First-principles data

We ran r2SCAN meta-GGA on a monoclinic Sr<sub>2</sub>InReO<sub>6</sub>(010) slab (No. 14) and found that its E<sub>surf</sub> is 0.71 J m⁻².